DFT results

Calculations on an In atom (bonded to 5 O; 3.47 Å from the defect) at an O vacancy (charge 0; the missing O was bonded to 1 In, 1 Ga and 1 Zn; nearest metals In at 1.8 Å, Ga at 2.0 Å, Zn at 2.2 Å, In at 3.3 Å and In at 3.5 Å) in amorphous In-Ga-Zn-O (In:Ga:Zn = 2:3:1) with DFT-r2SCAN (remark: not checked against measurements; a learned potential made the glass; includes a lasting rearrangement of the glass; with the core hole its sign may differ) yield an initial-state ΔBE(In 1s) vs. the In mean in the defect-free film of 0.06 eV and an In 1s binding energy shift in the initial-state approximation, relative to the same atom without the defect of -0.06 eV.

Calculations on an In atom (neighbours O at 1.99, 2.04, 2.08 and 2.14 Å; nearest metal Ga at 3.19 Å; 2.4 Å from the defect) at an O vacancy (charge +2; the missing O was bonded to 2 In and 1 Ga; nearest metals Ga at 2.1 Å, In at 2.3 Å, In at 2.4 Å, In at 3.4 Å and In at 3.6 Å) in amorphous In-Ga oxide (In:Ga = 2:1) with DFT-r2SCAN (remark: not checked against measurements; a learned potential made the glass; without the cell's charged background, about 0.2 eV higher per unit of positive charge; with the core hole its sign may differ) yield an initial-state ΔBE(In 1s) vs. the In mean in the defect-free film of 0.21 eV and an In 1s binding energy shift in the initial-state approximation, relative to the same atom without the defect of 0.61 eV.

Calculations on an In atom (with a share of the trapped electrons; neighbours O at 2.08, 2.10, 2.12 and 2.22 Å; nearest metal In at 2.99 Å; 1.99 Å from the defect) at an O vacancy with one H 2.5 Å away (charge -1; as H on metal; the missing O was bonded to 4 In; the metals nearest to the vacant site are In at 1.9 Å, In at 2.0 Å, In at 2.0 Å, In at 2.4 Å and In at 3.7 Å) in amorphous In-Ga-Zn-O (In:Ga:Zn = 4:1:1) with DFT-r2SCAN (remark: not checked against measurements; a learned potential made the glass; the structure isn't a minimum in HSE06; it may ionize in a larger cell; metals trap two of the electrons, and in HSE06 such forms are almost never as stable as charge +1; includes a lasting rearrangement of the glass; without the cell's charged background, about 0.2 eV higher per unit of positive charge; with the core hole its sign may differ) yield an initial-state ΔBE(In 1s) vs. the In mean in the defect-free film of 0.20 eV and an In 1s binding energy shift in the initial-state approximation, relative to the same atom without the defect of 0.34 eV.

With DFT-r2SCAN, we obtain for an In atom (bonded to 5 O; 3.48 Å from the defect) at an O vacancy holding one H (charge -1; as H on metal; the missing O was bonded to 3 In; nearest metals In at 1.8 Å, In at 2.1 Å, In at 2.7 Å, In at 3.5 Å and In at 3.6 Å) in amorphous ternary oxide containing indium and zinc in a mole ratio of 2 to 1 (remark: not checked against measurements; a learned potential made the glass; it may ionize in a larger cell; metals trap two of the electrons, and in HSE06 such forms are almost never as stable as charge +1; without the cell's charged background, about 0.2 eV higher per unit of positive charge; with the core hole its sign may differ) an initial-state ΔBE(In 1s) vs. the In mean in the defect-free film of -0.11 eV and an In 1s binding energy shift in the initial-state approximation, relative to the same atom without the defect of 0.00 eV.

With DFT-r2SCAN, we obtain for an In atom (bonded to 6 O; 3.82 Å from the defect) at an O vacancy holding one H (charge +1; as H on metal; the missing O was bonded to 3 In; nearest metals In at 2.1 Å, In at 2.3 Å, In at 2.4 Å, Zn at 3.1 Å and In at 3.8 Å) in amorphous ternary oxide containing indium and zinc in a mole ratio of 5 to 1 (remark: not checked against measurements; a learned potential made the glass; without the cell's charged background, about 0.2 eV higher per unit of positive charge; with the core hole its sign may differ) an initial-state ΔBE(In 1s) vs. the In mean in the defect-free film of -0.16 eV and an In 1s binding energy shift in the initial-state approximation, relative to the same atom without the defect of 0.06 eV.